Simulation summary

amorphous InGaZnO4, O atom (bonded to 1 Ga and 2 Zn; 3.81 Å from the defect) at interstitial H (charge +1; as a hydroxyl; nearest metals In at 2.4 Å, Zn at 2.5 Å, Zn at 2.6 Å, In at 2.6 Å and Ga at 2.7 Å)
functional: LAK on r2SCAN geometries
remark: such values missed their lab check; a learned potential made the glass; the sign means little, as η is near 1
quadrupole coupling C_Q of ¹⁷O: 2.24 MHz

methylated amorphous SiO<sub>2</sub> with 2.8 × 10¹⁴ Si-CH<sub>3</sub>/cm² and 1.4 × 10¹⁴ OH/cm² (SiOCH model), reaction O-H* + SiMe(NMe2)3 → O-SiMe(NMe2)2* + HNMe2 (SiMe(NMe2)3 = tris(dimethylamino)(methyl)silane), in-plane cell area 1.45 nm²
functional: ωB97M-V//r2SCAN+rVV10
remark: r2SCAN+rVV10 missed its lab check on barriers; one patch of a glass that a learned potential made; the slab may have a lower form
activation barrier (from the adsorbed state): 0.54 eV
transition-state energy (relative to the separated reactants): -0.36 eV

Ru(0001) (clean surface), reaction TiCl4 → TiCl3* + Cl* at a full inhibitor layer of acetic acid (bound by AcOH → C2H3O2* + ½ H2; 7.6 per nm²), in-plane cell area 1.57 nm²
functional: optB88-vdW//r2SCAN+rVV10
remark: not checked against measurements; the adsorbed precursor is ionized, so this holds only at about one per cell; the inhibitors move aside, over an unknown barrier
activation barrier (from the adsorbed state): 2.32 eV